Within r²SCAN, a Zn atom (bonded to 5 O at 1.94 to 2.23 Å) in a-In–Ga–Zn–O with cation ratio In:Ga:Zn = 1:1:4 (defect-free, quenched sample 3) (remark: such values missed their lab check; a learned potential made the glass) is found to have a ⁶⁷Zn C_Q of 14.6 MHz and an EFG asymmetry parameter η of 0.61.
gaseous [AlMe2(NEt2)]2 was studied in PBE0-D3(BJ), where its μ equals 0.99 D, its HOMO energy, E_HOMO equals -6.94 eV, its calculated H-L gap equals 6.61 eV, its zero-point correction equals 1119.0 kJ mol⁻¹, its entropy at 298 K and standard pressure equals 669 J/(mol K) and its ω of the strongest IR band (harmonic) equals 708 cm-1.
Within r²SCAN, a Pb dopant on a Hf site (PbHf) in HZO (P-1) (an ordered alloy) (remark: this charge state isn't settled) is found to have a d_min(Pb–O), q = +2 of 2.08 Å and a displacement of Pb from the lattice site in charge state +2 of 0.14 Å.
tetragonal (P42/nmc) Hf0.5Zr0.5O2:Al with Al at a cation-site fraction of 6.25% and compensating V_O at an O-site fraction of 1.56% (clamped to the polar phase's (001) plane at -3% biaxial strain, in its own lowest orientation, one quasi-random Hf15Zr15Al2O63 cell) was studied in HSE06 on r2SCAN+rVV10 geometries (remark: not checked against measurements; the tetragonal cell is distorted, and is tetragonal only on average), where its calculated VBM–CBM gap (counting any defect levels) equals 5.61 eV.
Within transition-state theory on HSE06-D3(BJ)//r2SCAN+rVV10, the reaction MoOF4 → MoOF3* + F* at a full inhibitor layer of aniline (bound by aniline + OH* → C6H6N* + H2O; 4.5 per nm²) on OH-terminated amorphous Al2O3 (7.2 OH nm⁻²) (1.11 nm² cell, gas at 10 Pa) (remark: not checked against measurements; from a constrained structure, not a true saddle; one patch of a glass that a learned potential made; the slab has a lower form; the top may be a constrained point on the way into the layer; with estimated vibrations) is found to have a base-10 logarithm of the unimolecular rate constant from the adsorbed state in s⁻¹ at 400 °C of 3.1.
germanium–hydrogen bond scission in GeH3-H on reaction with HF2⁻ under aqueous conditions (3 further explicit waters, etchant at 1 mol/L, direct path with no adduct) was studied in DLPNO-CCSD(T)/CBS//B3LYP-D4 plus ωB97M-V/SMD solvation (remark: this method missed its lab check; ωB97M-V's barriers for Ge and SiGe are far above those from measured etch rates), where its activation free energy at 25 °C (largest rise from the reactants or any earlier minimum) equals 145.0 kJ mol⁻¹ and its lg(k/s⁻¹) per bond from Eyring theory at 25 °C and c(etchant) = 1 mol/L equals -12.6.
Within PBEsol, wurtzite ZnO:Ge with 4.17% cation-site substitution and 4.17% of cation sites vacant for charge compensation (stress-free, one quasi-random Zn44Ge2O48 cell, single domain) (remark: the same calculation in r2SCAN+rVV10 missed its lab check; the gap is narrow, which makes responses unsure) is found to have a piezoelectric charge constant d33 of 12.7 pm/V, a piezoelectric charge constant d31 of -6.4 pm/V, a piezoelectric charge constant d15 of -13.5 pm/V and an effective d33,f of a film clamped by its substrate, along c of 6.48 pm/V.
Within r2SCAN+rVV10, the reaction O-H* + (O)2Hf(NEtMe)2* → (O)3Hf(NEtMe)* + HNEtMe (later ligand exchange; following O-H* + Hf(NEtMe)4 → O-Hf(NEtMe)3* + HNEtMe and then O-H* + O-Hf(NEtMe)3* → (O)2Hf(NEtMe)2* + HNEtMe; the grafted Hf is bonded to three O of the surface) on hydroxylated m-HfO2(001) (7.6 bridging OH nm⁻²) (1.06 nm² cell) (remark: may be largely strain) is found to have a new Hf-O bond length in the product of 1.95 Å.
oxygen vacancy near the a-HfO2/a-SiO2 interface (2.7 Å into the amorphous HfO2 from interface 1, at a site bonded to 3 Hf) was studied in TASK (remark: one site in one model; shallow levels aren't counted; includes a wider rearrangement of the stack; a lower structure may be missing), where its stable charge state at the a-HfO2 VBM equals 2 e and its most stable charge state when EF lies at the CBM of a-HfO2 equals 0.00 e.
Pt on Si's site in beta-Si3N4 (P63/m) (in its lowest form at each charge) was studied in DD-r2SCAN (remark: not checked against measurements), where its relaxation volume at charge +1, Fermi level at the top of the valence band equals 5.7 Å^3 and its charge-state +1 relaxation volume, Fermi level pinned to the conduction band edge equals 8.0 Å^3.
Within r²SCAN, one N atom replacing one O atom in amorphous In-Ga oxide (In:Ga atomic ratio 1:2) (at an O site originally bonded to Ga at 1.88 Å, Ga at 1.94 Å, Ga at 2.03 Å, Ga at 2.07 Å) (remark: a learned potential made the glass; not checked against measurements, and a related check on crystals missed; a single hole may be bound too weakly; one site in one model) is found to have a charge-state transition level (+/0) under the CBM of 0.80 eV, a charge-state transition level (0/-) under the CBM of 0.94 eV, a charge-state transition level (+/0) referenced to the VBM of 1.19 eV and a charge-state transition level (0/-) referenced to the VBM of 1.05 eV.
Within RPBE//rev-vdW-DF2, the CH3CH(CH2)CH3 adlayer on the Al-terminated Al3Ti(110) surface (1.4 nm² cell) (remark: not checked against measurements; lies above a mixture of thinner and denser layers in rev-vdW-DF2) is found to have a ΔEf per adsorbate at 1.4 nm^-2 vs. CH4(g) and H2(g), mean of 3.39 eV and a ΔEf per adsorbate at 2.1 nm^-2 vs. CH4(g) and H2(g), mean of 3.42 eV.